Simulation summary

| crystal | symmetry | system | method | density of states within about 0.4 eV of the Fermi energy [states/eV per atom] |
|---|---|---|---|---|
| GaHf2C | No. 166 | neutral carbon vacancy, 28-atom cell | PBEsol | 0.377 |